First-principles data

Formula & Space group & Case & Method & Result \\
\hline
Ba3Pt7B2 & C2/m & Ga substituting for B, 1 in 6 & r²SCAN & a 9.919 angstrom; b-axis lattice constant 5.733 angstrom; c lattice constant 8.652 angstrom; mean distance between the dopant and its 6 nearest neighbours 2.448 angstrom; ΔV/V (per-atom volumes) 2.182 % \\
FeIr$_4$ZnGa$_2$ & P4/mmm & - & r²SCAN & a 4.260 angstrom; c lattice constant 6.006 angstrom \\
ordered Hf$_{0.8}$Ti$_{0.2}$S$_2$ & P$\bar{3}$m1 & - & r2SCAN+D3(BJ) & a 3.592 angstrom; c lattice constant 29.16 angstrom \\
Au$_{13}$Ag$_3$ & Amm2 & - & r²SCAN & a 8.304 angstrom; b-axis lattice constant 8.259 angstrom; c lattice constant 8.165 angstrom \\
NaLa$_2$C$_3$O$_9$F & P$\bar{6}$m2 & P dopant on an O site (PO) (3-fold site), 1 in 27 & HSE & a 5.102 angstrom; c lattice constant 8.834 angstrom; mean shortest interatomic distance from the doping site 1.750 angstrom; ΔV/V (per-atom volumes) 2.729 % \\
ordered CdSe$_{0.875}$Te$_{0.125}$ & Pm & P dopant on a Se site (PSe) (site 4 of 5), 1 in 14 & r²SCAN & a 7.168 angstrom; b-axis lattice constant 8.634 angstrom; c lattice constant 7.588 angstrom; mean distance between the dopant and its 4 nearest neighbours 2.508 angstrom; ΔV/V (per-atom volumes) -0.850 % \\
PbCd3S4 & Cm & - & r²SCAN & a 14.89 angstrom; b-axis lattice constant 4.267 angstrom; c lattice constant 6.892 angstrom \\
HfTaSi$_2$C$_4$ & P3m1 & - & r²SCAN & a 3.271 angstrom; c lattice constant 10.93 angstrom \\